{"compound": "monoclinic Sn₃Ge₅Te₈", "space_group": "Cm", "method": "MS1", "remark": "doubtful: it includes the strain energy of another functional's geometry", "formation energy from the elements [eV per atom]": -0.06}
{"compound": "Ba2InO3Br", "space_group": "P4/nmm", "system": "(100) surface, 4.2 Å film", "method": "r2SCAN", "theoretical energy gap [eV]": 2.21}
{"compound": "Hg2SeTe", "space_group": "I-42d", "system": "(110) surface, 4.5 Å film", "method": "MACE-MPA-0 (machine-learned potential)", "specific surface energy [J/m^2]": 0.08}
{"compound": "(010)-oriented orthorhombic CsAu₂P surface", "space_group": "Cmcm", "system": "7.2 Å film", "method": "HSE12s", "theoretical energy gap [eV]": 1.65}
{"compound": "(110)-oriented tetragonal Ca₂MgAu surface", "space_group": "P4/mmm", "system": "10.2 Å film", "method": "r2SCAN+SOC", "specific surface energy [J/m^2]": 0.65}
{"compound": "MnCo2Ga3", "space_group": "P4/mmm", "system": "(110) surface, 3.9 Å film", "method": "HSE06", "net magnetic moment μ [μB per atom]": 1.24}
{"compound": "(010)-oriented orthorhombic LaYCo₂ surface", "space_group": "Amm2", "system": "4.0 Å film", "method": "optB86b-vdW", "net magnetic moment μ [μB per atom]": 0.31}
{"compound": "(100)-oriented tetragonal Fr₂WOCl₅ surface", "space_group": "I4mm", "system": "14.3 Å film", "method": "PBEsol", "remark": "doubtful: the cell isn't fully relaxed", "specific surface energy [J/m^2]": 0.09}
{"compound": "orthorhombic Bi₂OSF₂", "space_group": "Pmc2₁", "system": "Sb-for-Bi substitution (SbBi) (7-fold site), 1 in 8", "method": "r2SCAN+D3(BJ)", "cell parameter a [Å]": 3.787, "cell parameter along the b axis [Å]": 7.754, "cell parameter along the c axis [Å]": 7.056, "average distance from the dopant site to its 7 nearest neighbors [Å]": 2.598}
{"compound": "(010)-oriented monoclinic Cd₂ZnTe₃ surface", "space_group": "Cc", "system": "20.2 Å film", "method": "vdW-DF2", "electron affinity χ [eV]": 4.58}
{"compound": "tetragonal NaCuC₂", "space_group": "P4/mmm", "method": "PBEsol+D3(BJ)", "remark": "doubtful: it includes the strain energy of another functional's geometry", "formation energy from the elements [eV per atom]": 0.52}
{"compound": "hexagonal RbNiBr₃", "space_group": "P6₃/mmc", "method": "optPBE-vdW", "remark": "not the ground state", "largest atomic spin magnetic moment [μ_B]": 1.375}